First-principles data

MACE-MPA-0 (machine-learned potential) gives intermetallic NiIr3 (No. 221) a transverse sound velocity vt of the polycrystalline aggregate of 2.939 km s⁻¹ and a Debye temperature from elastic constants of 407.1 K. SevenNet-l3i5 (machine-learned potential) gives ordered Al0.5In0.5ScO3 (No. 146) a transverse sound velocity vt of the polycrystalline aggregate of 4.088 km s⁻¹ and a Debye temperature from elastic constants of 604.8 K. SevenNet-l3i5 (machine-learned potential) gives ordered Sr2Hf0.5Zr0.5O4 (No. 10) a transverse sound velocity vt of the polycrystalline aggregate of 3.090 km s⁻¹ and a Debye temperature from elastic constants of 413.3 K. PET-OMat-S+D3(BJ) (machine-learned potential) gives ordered MgSn0.5Si0.25Ge0.25N2 (No. 1) a transverse sound velocity vt of the polycrystalline aggregate of 3.895 km s⁻¹ and a Debye temperature from elastic constants of 556.6 K. PET-OMat-S+D3(BJ) (machine-learned potential) predicts that ordered In0.2Ga0.8As0.8P0.2 (No. 82) has a transverse sound velocity vt of the polycrystalline aggregate of 2.674 km s⁻¹ and a Debye temperature from elastic constants of 309.6 K. MACE-MPA-0 (machine-learned potential) predicts that Ca4SeS3O12 (No. 6) has a transverse sound velocity vt of the polycrystalline aggregate of 2.995 km s⁻¹ and a Debye temperature from elastic constants of 409.3 K. MACE-MPA-0 (machine-learned potential) gives BaZrAl4Si3Ge (No. 6) a transverse sound velocity vt of the polycrystalline aggregate of 2.938 km s⁻¹ and a Debye temperature from elastic constants of 352.8 K. SevenNet-0 (machine-learned potential) predicts that YInGa2Al2N6 (No. 8) has a transverse sound velocity vt of the polycrystalline aggregate of 3.469 km s⁻¹ and a Debye temperature from elastic constants of 489.8 K. MACE-MPA-0 (machine-learned potential) predicts that ordered LuTa0.5Nb0.5O4 (No. 3) has a transverse sound velocity vt of the polycrystalline aggregate of 2.527 km s⁻¹ and a Debye temperature from elastic constants of 361.0 K. DFT (PBEsol) predicts that Sc4Pd3PtSb4 (scandium palladium platinum antimonide) (No. 215) has a transverse sound velocity vt of the polycrystalline aggregate of 2.595 km s⁻¹ and a Debye temperature from elastic constants of 313.8 K. r2SCAN+rVV10 gives In4AsPN2 (No. 111) a transverse sound velocity vt of the polycrystalline aggregate of 2.409 km s⁻¹ and a Debye temperature from elastic constants of 293.5 K. MACE-MPA-0 (machine-learned potential) predicts that ordered Ba0.5Sr0.5CdAs2O7 (No. 1) has a transverse sound velocity vt of the polycrystalline aggregate of 2.323 km s⁻¹ and a Debye temperature from elastic constants of 313.3 K.